Within r²SCAN, the (110) surface of AuZnGe in F-43m (10.7 Å film) is found to have a mean nearest-neighbor separation of 2.581 angstrom, a distance between the top and bottom atomic planes of the slab of 9.091 angstrom and a shortest interatomic contact of 2.523 angstrom. A (001) thin film of Ba$_{4}$PtP (~10 Å thick, indexed on the ordered crystal's axes, outermost Pt replaced by Au) was studied in GGA-PBEsol, where its mean nearest-neighbor separation equals 3.071 angstrom, its thickness between the outermost atoms equals 6.821 angstrom and its distance from a substituent to the closest unsubstituted atom of the slab equals 3.155 angstrom. VMnCoSi(110) surface in #216 (5.9-Å-thick slab) was studied in GGA-PBEsol, where its mean nearest-neighbor separation equals 2.361 angstrom, its distance between the top and bottom atomic planes of the slab equals 4.057 angstrom and its shortest interatomic contact equals 2.312 angstrom. Within r²SCAN, CoPtF$_{6}$(10$\bar{1}$0) surface in #148 (7.2-Å-thick slab) is found to have a mean nearest-neighbor separation of 1.885 angstrom, a distance between the top and bottom atomic planes of the slab of 8.666 angstrom and a shortest interatomic contact of 1.725 angstrom. Within GGA-PBEsol, In$_{2}$AlSb$_{3}$(100) surface in #59 (10.0-Å-thick slab) is found to have a mean nearest-neighbor separation of 2.895 angstrom, a distance between the top and bottom atomic planes of the slab of 8.520 angstrom and a shortest interatomic contact of 2.747 angstrom. La$_{6}$IrSn$_{2}$(10$\bar{1}$0) surface in #189 (14.7-Å-thick slab) was studied in r²SCAN, where its mean nearest-neighbor separation equals 3.124 angstrom, its distance between the top and bottom atomic planes of the slab equals 13.47 angstrom and its shortest interatomic contact equals 2.879 angstrom. Within r²SCAN+D3(BJ), a sheet of TiBr2 in C2/m (1 layer) is found to have a mean nearest-neighbor separation of 2.591 angstrom, a thickness between the outermost atoms of 3.784 angstrom, a lattice constant a of 3.411 angstrom and a cell parameter along the b axis of 6.165 angstrom. Within GGA-PBEsol, a (100) thin film of Pd$_{7}$In (about 8 Å thick, with aluminum in place of the outermost indium) is found to have a mean nearest-neighbor separation of 2.656 angstrom, a thickness between the outermost atoms of 6.110 angstrom and a distance from a substituent to the closest unsubstituted atom of the slab of 2.552 angstrom. Within GGA-PBEsol, Pt$_{5}$Zn$_{4}$Ga(101) surface in #123 (11.2-Å-thick slab) is found to have a mean nearest-neighbor separation of 2.568 angstrom, a distance between the top and bottom atomic planes of the slab of 10.94 angstrom and a shortest interatomic contact of 2.454 angstrom. Within GGA-PBEsol, SrTeO$_{4}$(001) surface in #15 (6.2-Å-thick slab) is found to have a mean nearest-neighbor separation of 1.996 angstrom, a distance between the top and bottom atomic planes of the slab of 6.333 angstrom and a shortest interatomic contact of 1.845 angstrom. La$_{6}$PtZn$_{5}$(100) surface in #65 (7.8-Å-thick slab) was studied in r²SCAN, where its mean nearest-neighbor separation equals 3.107 angstrom, its distance between the top and bottom atomic planes of the slab equals 5.349 angstrom and its shortest interatomic contact equals 2.855 angstrom. FrPbBi(010) surface in #44 (10.8-Å-thick slab) was studied in HSE, where its mean nearest-neighbor separation equals 3.423 angstrom, its distance between the top and bottom atomic planes of the slab equals 10.61 angstrom and its shortest interatomic contact equals 3.016 angstrom.